SrZnOSe in P63mc, electrons by HSE06+SOC → 300 K Seebeck coefficient when doped to 1e+18 carriers per cubic centimeter -304 μV/K, 300 K Seebeck coefficient when doped to 1e+19 carriers per cubic centimeter -129 μV/K, 300 K Seebeck coefficient when doped to 1e+20 carriers per cubic centimeter -35 μV/K
Sr₂SnO₂Se₂ in C2/m, electrons in the conduction band by HSE06+SOC → 300 K Seebeck coefficient when doped to 1e+18 carriers per cubic centimeter -395 μV/K, 300 K Seebeck coefficient when doped to 1e+19 carriers per cubic centimeter -229 μV/K, 300 K Seebeck coefficient when doped to 1e+20 carriers per cubic centimeter -156 μV/K, 300 K Seebeck coefficient when doped to 1e+21 carriers per cubic centimeter -72 μV/K
InS in R3m, electrons in the conduction band by HSE06+SOC → 300 K Seebeck coefficient when doped to 1e+18 carriers per cubic centimeter -278 μV/K, 300 K Seebeck coefficient when doped to 1e+19 carriers per cubic centimeter -110 μV/K, 300 K Seebeck coefficient when doped to 1e+20 carriers per cubic centimeter -29 μV/K
Ag₃ZrF₇ in Cm, holes in the valence band by r2SCAN+SOC (remark: The holes are so heavy that they may hop rather than move in bands, which the calculation assumes) → 300 K Seebeck coefficient when doped to 1e+18 carriers per cubic centimeter 798 μV/K, 300 K Seebeck coefficient when doped to 1e+19 carriers per cubic centimeter 600 μV/K, 300 K Seebeck coefficient when doped to 1e+20 carriers per cubic centimeter 402 μV/K, 300 K Seebeck coefficient when doped to 1e+21 carriers per cubic centimeter 204 μV/K